Crystal & Symmetry & Case & Functional & Remark & Average DOS within approximately ±0.4 eV of the Fermi level [states/eV per atom] \\
\hline
Al3GaTe2Se2 & C2 & - & r2SCAN & - & 0.089 \\
CSi3 & P3m1 & under -0.5% of biaxial strain in the (0001) plane & PBEsol & doubtful & 0.214 \\
HfZr7C5N3 & Cm & - & PBE & - & 0.232 \\
ZrWS$_{3}$Se & P3m1, trigonal & $\mathrm{S_{Se}}$ (q = 0), 24-atom supercell & TPSS & - & 0.196 \\